Simulation summary

At the DFT-r2SCAN level, Be,O-codoped wurtzite AlN with 4.17% of the cation sites occupied by Be and 4.17% of the anion sites by O (fully relaxed, single Al$_{46}$Be$_{2}$N$_{46}$O$_{2}$ SQS) (remark: the same calculation in r2SCAN+rVV10 missed its lab check) shows an electronic dielectric constant in the basal plane of 4.12 and a high-frequency relative permittivity ε$_{∞}$ along c of 4.30. At the r2SCAN with spin–orbit coupling + Boltzmann transport with a constant mean free path level, cubic LaRu$_{4}$P$_{12}$ (space group Im$\bar{3}$) (structure optimized with r2SCAN) (remark: not checked against measurements) shows a three-axis average of the transverse orbital MR at a field-mean free path product of 100 T nm of 0.90 %, a three-axis average of the transverse orbital MR at a field-mean free path product of 1000 T nm of 29 %, a three-axis-averaged longitudinal orbital magnetoresistance at Bλ = 100 T·nm of 0.49 % and a three-axis-averaged longitudinal orbital magnetoresistance at Bλ = 1000 T·nm of 15 %. According to transition-state theory on HSE06-D3(BJ)//r2SCAN+rVV10, the reaction C4H11OSi* + H* → C4H12OSi at a full inhibitor layer of butylsilane (bound by SiH3(nBu) + H* → SiC4H11* + H2; 2.7 per nm²) on amorphous Al$_{2}$O$_{3}$ with 7.2 OH/nm² (simulation cell cross-section 1.11 nm²) (remark: r2SCAN+rVV10 missed its lab check on layers' densities and losses; one patch of a glass that a learned potential made; the loss may only thin the layer; the reference surface relaxed to a lower form; the slab has a lower form) has a log10 of the net turnover frequency in s⁻¹ at 150 °C, neglecting competing reactions of -1.8, a log10 of the net turnover frequency in s⁻¹ at 250 °C, neglecting competing reactions of 2.3, a log10 of the net turnover frequency in s⁻¹ at 350 °C, neglecting competing reactions of 5.0 and a log10 of the net turnover frequency in s⁻¹ at 450 °C, neglecting competing reactions of 6.9. According to HSE06 on r2SCAN+rVV10 geometries, polar orthorhombic (Pca21) ZrO2 with Y on 6.25% of the cation sites and compensating vacancies on 1.56% of the O sites, with the dopants filling adjacent cation planes in turn, normal to the polar phase's c axis (stress-free, Zr30Y2O63 cell, uniform polarization reversal with the polar and spacer layers swapping roles) has a calculated energy gap (at the transition state) of 5.28 eV. At the vdW-DF2 level, Ta(NMe2)5 adsorbed on Ru(0001), with a full layer of H in fcc hollows (coverage 0.99 per nm², reacted: TaC10H31N5 (with H from the surface, unbound)) (remark: not checked against measurements; other products may be lower) shows an adsorption energy of the reacted state relative to the gas-phase molecule (negative if exothermic) of -1.16 eV. At the r2SCAN on r2SCAN+rVV10 geometries level, a β-Ga$_{2}$O$_{3}$(100) slab in vacuum (6 cation layers, bulk space group C2/m) (indexed using lattice parameters 12.2, 3.0 and 5.8 Å, 2×1 simulation cell, 1 NH$_{3}$ per 35 Å² added to each of the two surfaces) (remark: not checked against measurements; sensitive to the arrangement of H) shows an absolute difference in E$_{vac}$ between the top and bottom surfaces of 0.00 eV. According to rev-vdW-DF2, the reaction Ti(CH3CH(CH2)CH3)I3* → Ti(CH3C(CH2)CH3)I3* + H* on Al-terminated γ-TiAl(110) (remark: this method missed its lab check; further bonds break past the saddle) has an activation barrier relative to the adsorbed reactant of 1.09 eV. According to PBE0-D3(BJ)//ωB97X-D3(BJ), the gas-phase dissociative ionization e⁻ + CuCl(NH2) → CuCl⁺ + NH2 + 2 e⁻ (remark: not checked against measurements; the double hybrid and the other functionals disagree) has a 0 K thermochemical limit for the reaction of 12.37 eV. According to r2SCAN with a full core hole, the mean spectrum of 8 random O atoms in In$_{2}$O$_{3}$ in the amorphous state (no defects, quench #3, broadening = 1 eV, energy calibrated to expt. ZnO peak) (remark: not checked against measurements; a learned potential made the glass) has an O K-edge XANES peak height (absolute cross section, peak 1 of 2) of 1.00 Mb and an oxygen K-edge photoabsorption cross section at peak 2 of 2 of 0.67 Mb. According to DFT-HSE06, HfO$_{2}$ (Pca2₁) doped with Sn at 3.12% of the cation sublattice (0 GPa, Hf$_{31}$SnO$_{64}$ quasirandom supercell, single configuration, single domain, 1-axis on the long axis, 3-axis on the polarization vector as defined from cubic fluorite) (remark: not checked against measurements) has a piezoelectric charge coefficient (d33) of -2.1 pm/V, a piezoelectric charge coefficient (d31) of -5.4 pm/V, a piezoelectric charge coefficient (d32) of -1.3 pm/V, a piezoelectric charge coefficient (d15) of -4.5 pm/V, a piezoelectric charge coefficient (d24) of 4.9 pm/V and an effective piezoelectric coefficient d33,f of a clamped film along c of -3.70 pm/V. According to r2SCAN+rVV10, the etch step *MoOF2 + *F → MoOF3(g) (the Mo is an adatom, and takes F from the terrace) on Mo(110) with 8.0 F per nm² on its terrace (1.12 nm² cell) (remark: not checked against measurements; a structure isn't fully relaxed; the open-shell product is less sure) has a ΔE$_{des}$ of the gaseous product of 3.88 eV and a desorption energy of the gaseous product from its lowest adsorbed form found of 4.29 eV. According to DFT-r2SCAN, the asymmetric 40.5° grain boundary (5 -14 3)/(-5 -13 6) (Σ23) in bcc Ta has a largest Voronoi-vertex distance to the nearest nucleus of 2.22 angstrom. At the PBE0-D3(BJ)//ωB97X-D3(BJ) level, the reaction ReO$_{3}$(g) → ReO$_{2}$(g) + O(g) (remark: not checked against measurements) shows a BDE(0 K) of 6.38 eV. According to HISS + transition-state theory with r2SCAN prefactors, interstitial H in a-InGaZnO$_{4}$ at a reduced density of 5.53 g/cm³ (N = 168 atoms, sample 7) (remark: a learned potential made the glass; the activation energy is too high, to judge by measurements) has an activation energy for defect diffusion (charge +1, 100–400 °C) of 1.34 eV and a common logarithm of the pre-exponential diffusion constant D₀ in cm² s⁻¹, charge state +1, 100 to 400 °C of -1.2. According to RPBE-D3//r2SCAN+rVV10, HfCp(NMe2)3 adsorbed on bare bixbyite Y2O3(111) (coverage 0.52 × 10¹⁴ cm⁻², molecular state) (remark: not checked against measurements) has an adsorption energy (negative if bound) of -2.33 eV. At the DFT-r2SCAN level, an H atom (neighbours Zn at 1.62 Å (which has 3 O), In at 2.17 Å (4 O); nearest O at 2.25 and 2.39 Å) at interstitial H (charge 0; as H on metal; nearest metals Zn at 1.6 Å, In at 2.2 Å, Ga at 2.5 Å, Ga at 3.1 Å and Ga at 3.2 Å) in amorphous In-Ga-Zn-O (In:Ga:Zn = 1:3:2) (remark: a learned potential made the glass; the structure isn't a minimum in HSE06; this form is never the stable one in HSE06) shows a local s spin magnetization inside the PAW sphere of 0.066 electrons.